{"compound": "4H-SiC(0001), with one H on each top Si atom, after adsorbing 3.1 HF per nm²", "system": "0.98 nm² cell", "method": "r2SCAN+rVV10", "remark": "a rebuilt layer, which a real surface needn't reach; on the hexagonally stacked one of this polytype's two terraces", "q_H from Bader charge analysis, averaged over added H with 1 C in the first coordination shell [e]": 0.03, "r(H-C), average bond length for added H atoms bonded to 1 C [angstrom]": 1.092}
{"compound": "amorphous In-Ga-Zn oxide (In:Ga:Zn = 2:1:1)", "system": "12 O atoms (those within 4 Å of the defect) at an O vacancy (charge +2; the missing O was bonded to 1 In and 2 Ga; nearest metals In at 2.0 Å, Ga at 2.6 Å, Ga at 2.7 Å, Zn at 3.1 Å and Zn at 3.3 Å)", "method": "r²SCAN", "remark": "not checked against measurements; a learned potential made the glass; without the cell's charged background, about 0.2 eV higher per unit of positive charge", "mean initial-state O 1s core-level shift (CLS) in binding energy vs. the same atoms without the defect [eV]": 0.23}
{"compound": "[Ru(NH3)5(H2O)]³⁺ complex in water", "system": "six-coordinate octahedral, total spin 1/2", "method": "B3LYP-D4/C-PCM with no outer waters", "bond length r(O-H) at the H bearing the most positive charge [angstrom]": 0.973, "ZPE correction [kJ mol⁻¹]": 585.5, "Ru coordination number": 6}
{"compound": "β-Si3N4(0001) surface with 6.0 NH2 and 6.0 NH groups per nm²", "system": "surface N atom (bonded to 2 H and Si, and to Hf of the adsorbate; 0.2 Å above the adsorbate-free surface's top heavy atom) beside the adsorbed product of the step N-H* + Hf(NEtMe)4 → N-Hf(NEtMe)3* + HNEtMe, at a coverage of 0.67/nm²", "method": "PBEsol ΔSCF on r2SCAN+rVV10 geometries", "remark": "its lab check passed, but had no case like this; the product may have lower forms", "N 1s binding energy (referenced to the vacuum level of the adsorbate-free surface, calibrated to one measured line) [eV]": 402.54, "binding energy offset of the nitrogen 1s photoemission peak from the substrate's own peak [eV]": 1.99}
{"compound": "(110)/(110) interface of body-centered cubic molybdenum and CsCl-type ScAl", "system": "bottom-to-top order, 9:4 surface-cell match, maximum strain 0.4%, 19° twist between close-packed rows of successive crystals", "method": "r²SCAN", "remark": "this method missed its lab check; an idealized interface", "work of adhesion of ScAl on Mo [J/m²]": 3.53}
{"compound": "(2×2)-O_hcp/Ru(0001) at θ_O = 0.25", "system": "Si atom (bonded to 2 H and 2 I, and to O of the surface) of intact adsorbed SiH2I2, at a coverage of 0.99/nm²", "method": "r2SCAN+rVV10", "remark": "at best metastable, as a reacted form is lower", "bond distance R(Si–H) [angstrom]": 1.48, "min. Si-I bond distance [angstrom]": 2.56, "maximum Si–I bond length [angstrom]": 2.75, "d(Si–O_surf) [angstrom]": 1.81, "perpendicular height above the outermost heavy atom of the adsorbate-free substrate [angstrom]": 2.0}
{"compound": "α-cristobalite SiO2(101) with 4.9 single silanols per nm²", "system": "reaction O-SiMe2(NMe2)* + H2O + H2O → O-SiMe2(OH)* + HNMe2 + H2O (co-reactant's ligand exchange; following O-H* + SiMe2(NMe2)2 → O-SiMe2(NMe2)* + HNMe2; the grafted Si is bonded to one O of the surface), 1.63 nm² cell", "method": "transition-state theory on r2SCAN+rVV10", "remark": "this method missed its lab check on barriers", "log10 of the rate constant in s⁻¹ from the adsorbed state at 100 °C": 2.7, "log10 of the rate constant in s⁻¹ from the adsorbed state at 200 °C": 4.8, "log10 of the rate constant in s⁻¹ from the adsorbed state at 300 °C": 6.1, "log10 of the rate constant in s⁻¹ from the adsorbed state at 400 °C": 7.1}
{"compound": "amorphous Al2O3 with 7.2 OH per nm²", "system": "reaction O-H* + MoO2Br2 → O-MoO2Br* + HBr, 1.11 nm² cell, gas at 10 Pa", "method": "transition-state theory on HSE06-D3(BJ)//r2SCAN+rVV10", "remark": "r2SCAN+rVV10 missed its lab check on sticking probabilities; includes a surface proton's move; one patch of a glass that a learned potential made; other bonds change too; the slab has a lower form", "log10 of the net turnover frequency in s⁻¹ at 150 °C, neglecting competing reactions": 4.2, "log10 of the net turnover frequency in s⁻¹ at 250 °C, neglecting competing reactions": 4.1, "log10 of the net turnover frequency in s⁻¹ at 350 °C, neglecting competing reactions": 4.1, "log10 of the net turnover frequency in s⁻¹ at 450 °C, neglecting competing reactions": 4.1}
{"compound": "gas-phase reaction BF → B + F", "method": "a collision-limit estimate on ωB97M(2)//PBE0-D3(BJ)", "remark": "not checked against measurements", "log10 of an upper bound on the high-pressure rate constant in s⁻¹ at 200 °C": -67.6, "log10 of an upper bound on the high-pressure rate constant in s⁻¹ at 300 °C": -53.0, "log10 of an upper bound on the high-pressure rate constant in s⁻¹ at 400 °C": -42.7}
{"compound": "2H-MoS2", "space_group": "P63/mmc", "system": "Ta substitutional on Mo, at the chemical-potential limit giving the lowest formation energy, Δμ(Ta) = -3.19 eV, Δμ(Mo) = -2.54 eV (elemental references)", "method": "r2SCAN+rVV10 with HSE06 band edges + a hydrogenic model with r2SCAN's band mass", "remark": "not checked against measurements", "defect formation energy of the 0 charge state for E_F at the valence band edge [eV]": 0.16}
{"compound": "HI-adsorbed hydroxylated anatase TiO2 (001) surface, 4.7 terminal OH groups/nm²", "system": "coverage 0.78 per nm², reacted: split into I (on Ti) and H (on O), 1 I-H bond opened", "method": "r2SCAN+rVV10", "remark": "not checked against measurements; the real surface's reconstruction is left out; other products may be lower", "reaction energy for chemisorption from the gas, with reaction at the surface (negative = exothermic) [eV]": -0.91}
{"compound": "outward diffusion of H at the Si-terminated tetragonal MoSi2(112) surface", "system": "the most weakly bound atom of an adsorbed layer of 9.7 H atoms/nm² (8 per cell), with the others left on the surface, from its most stable site up to 2.15 Å deep to that on the surface", "method": "rev-vdW-DF2", "remark": "not checked against measurements", "overall activation barrier E_a (not ZPE-corrected) [eV]": 0.37, "zero-point energy correction to the barrier [eV]": -0.04, "ν_0(300 °C) [s⁻¹]": 1.3e+13}